First-principles data

According to AM05, Ti2Ru2CoCuAl2 (P-4m2) (P-4m2 order with 67% unlike pairs) (remark: doubtful: it includes the strain energy of another functional's geometry) has an E − E(P-4m2 order, 100% unlike pairs) of -22.84 meV atom⁻¹.